{"formula": "CsVI3", "sg": "P6_3/mmc", "case": "(10-10) facet, 6.9 Å thick layer", "xc": "GGA-PBEsol", "remark": "not the ground state", "largest atomic spin magnetic moment [Bohr magnetons]": 2.695}
{"formula": "Zr2NbAg", "case": "(110)-oriented film, around 7 angstroms thick, outermost silver swapped out for cadmium", "xc": "HSE12s", "vacuum work function [eV]": 4.29}
{"formula": "Ba6Zn2HgIn3", "sg": "Immm", "xc": "MACE-MPA-0 (machine-learned potential)", "bulk modulus B [GPa]": 26}
{"formula": "KNaCdSnS4", "sg": "I-4", "case": "(100) surface, 7.0 Å film", "xc": "GGA-PBEsol", "surface energy γ [J m⁻²]": 0.28}
{"formula": "Cd3Hg2Te5", "sg": "Cm", "case": "As substituting for Te (next to 4 Cd), 1 in 15", "xc": "r2SCAN+D4+SOC", "remark": "doubtful: it includes the strain energy of another functional's geometry", "substitutional energy [eV]": 1.28}
{"formula": "IrNi4", "sg": "I4/m", "case": "(101) facet, 9.0 Å thick layer", "xc": "PBEsol+DMFT", "largest paramagnetic-state d-shell local moment at long times [Bohr magnetons]": 0.425, "largest instantaneous d-shell magnetic moment [Bohr magnetons]": 1.065, "ratio of the quasiparticle effective mass to the band mass": 1.816}
{"formula": "CoCuO3", "sg": "R-3", "xc": "HSE", "calculated band gap E_g [eV]": 0.00}
{"formula": "NaZnSO4F", "sg": "C2/c", "case": "neutral sulfur vacancy, cell size N_atoms = 32", "xc": "r2SCAN+D4", "calculated energy gap between occupied and unoccupied states [eV]": 1.888}
{"formula": "Nb14VPt", "sg": "P4/mmm", "xc": "r²SCAN", "electronic density of states near the Fermi level (within about 0.4 eV) [states/eV per atom]": 1.051}
{"formula": "SrY2S3", "sg": "P-3m1", "xc": "r²SCAN", "ΔE_f [eV per atom]": -2.35}
{"formula": "NbSiSb", "sg": "P4/nmm", "case": "(100) surface, 7.3 Å film", "xc": "GGA-PBEsol", "vacuum work function [eV]": 4.39}
{"formula": "MoNiAu2", "sg": "P4mm", "xc": "PET-OMat-S (machine-learned potential)", "average volume per atom [Å³/atom]": 15.5}
{"formula": "KNa2VSe4", "case": "(100)-oriented film, thickness: approx. 11 Å, indexing: ordered cell", "xc": "HSE", "calculated band gap E_g [eV]": 1.90}
{"formula": "Pt4SSe6Te", "sg": "Cm", "case": "neutral platinum vacancy (site 3 of 4), 24-atom supercell, elemental reference states", "xc": "rVV10", "energy of formation [eV]": 2.54}
{"formula": "MgHgSn2P4", "sg": "I-4", "case": "phosphorus-site germanium, sublattice concentration 1/16", "xc": "vdW-DF-cx", "remark": "doubtful: it includes the strain energy of another functional's geometry", "substitutional energy [eV]": 1.06}
{"formula": "Ca2RhAl", "sg": "R3m", "case": "(11-20) facet, 8.4 Å thick layer", "xc": "r²SCAN", "surface energy γ [J m⁻²]": 0.85}
{"formula": "A15 W", "xc": "WC", "electronic density of states near the Fermi level (within about 0.4 eV) [states/eV per atom]": 0.411}
{"formula": "KHBrI", "sg": "Pm", "xc": "DSH", "calculated largest energy gap near the Fermi level [eV]": 6.514, "calculated energy gap between occupied and unoccupied states [eV]": 6.514}
{"formula": "Sn2MnTe4", "sg": "C2/m", "xc": "GGA-PBEsol", "polycrystalline longitudinal sound velocity [km s⁻¹]": 2.806, "transverse sound velocity v_t of the polycrystalline aggregate [km s⁻¹]": 1.294, "elastic Debye temperature θ_D [K]": 141.4}
{"formula": "GaAl6P7", "sg": "R3", "case": "neutral aluminum vacancy (site 2 of 2), 28-atom supercell, elemental reference states", "xc": "r²SCAN", "energy of formation [eV]": 5.41}
{"formula": "RbLi2SbBr6", "sg": "R-3", "xc": "r²SCAN", "hole effective mass (harmonic mean over directions) [m_e]": 2.742}
{"formula": "Y2CuAgSe4", "sg": "Pm", "xc": "r²SCAN", "average volume per atom [Å³/atom]": 24.7}
{"formula": "MgTi", "sg": "P4/nmm", "case": "(101) facet, 16.4 Å thick layer", "xc": "r²SCAN", "mean nearest-neighbor separation [angstrom]": 2.812, "slab thickness d between the centres of the outermost atoms [angstrom]": 15.18, "minimum interatomic distance [angstrom]": 2.652}
{"formula": "MgZnSSe", "sg": "R3m", "case": "(11-20) surface, 4.0 Å film", "xc": "r²SCAN", "mean nearest-neighbor separation [angstrom]": 2.306, "slab thickness d between the centres of the outermost atoms [angstrom]": 2.338, "minimum interatomic distance [angstrom]": 2.249}